First-principles data

Compound & Symmetry & Method & Mean atomic volume [Å^3/atom] \\
\hline
NaBiS2 & Cmmm & PET-MAD-S 1.6+D3(BJ) (machine-learned potential) & 23.3 \\
Ru7Al & Fm-3m & GFN1-xTB (tight binding) & 13.4 \\
La2Ir3PdSi4 & P-4m2 & HSEsol & 17.3 \\
β-O & R-3m & BEEF-vdW & 18.5 \\